Simulation summary

Calculations on GdAgTe2 (P-421m, no. 113) with r²SCAN yield a lowest optical vibration at Γ of 39 cm⁻¹.

Calculations on Ca3Ga4O9 (Cmm2) with r2SCAN+rVV10 yield a lowest optical vibration at Γ of 61 cm⁻¹ and a highest vibration at Γ, with the longitudinal shift of 798 cm⁻¹.

With r2SCAN+rVV10, we obtain for Ga4TeSe3 (P63mc, no. 186) a lowest optical vibration at Γ of 12 cm⁻¹, a highest vibration at Γ, with the longitudinal shift of 303 cm⁻¹ and a static permittivity across the layers of 6.54.

With r2SCAN+rVV10, we obtain for GaSI (I41/a) a lowest optical vibration at Γ of 20 cm⁻¹ and a highest vibration at Γ, with the longitudinal shift of 365 cm⁻¹.

Calculations on BaMg2S3 (Immm, no. 71) with r2SCAN+rVV10 yield a lowest optical vibration at Γ of 77 cm⁻¹ and a highest vibration at Γ, with the longitudinal shift of 425 cm⁻¹.

Calculations on ScCr(BO3)2 (R-3) with r²SCAN yield a lowest optical vibration at Γ of 217 cm⁻¹.

Calculations on K2MnBr5 (I4mm, no. 107) with r2SCAN+rVV10 yield a lowest optical vibration at Γ of 4 cm⁻¹.

Calculations on BiSb2Se3 (P-3m1, no. 164) with r2SCAN+rVV10 yield a lowest optical vibration at Γ of 16 cm⁻¹ and a highest vibration at Γ, without the longitudinal shift of 198 cm⁻¹.

Calculations on Gd2Mo3O12 (P-421m, no. 113) with r²SCAN yield a lowest optical vibration at Γ of 36 cm⁻¹.

Calculations on NaInTe2 (I-42d, no. 122) with r2SCAN+rVV10 yield a lowest optical vibration at Γ of 32 cm⁻¹, a highest vibration at Γ, with the longitudinal shift of 202 cm⁻¹ and a mean frequency of the polar vibrations of 113 cm⁻¹.

Calculations on MgZr5N6 (P-3m1, no. 164) with r2SCAN+rVV10 yield a lowest optical vibration at Γ of 83 cm⁻¹ and a highest vibration at Γ, without the longitudinal shift of 636 cm⁻¹.

Calculations on Sr2Ga (C2/m) with optB86b-vdW yield a lowest optical vibration at Γ of 57 cm⁻¹ and a highest vibration at Γ, without the longitudinal shift of 159 cm⁻¹.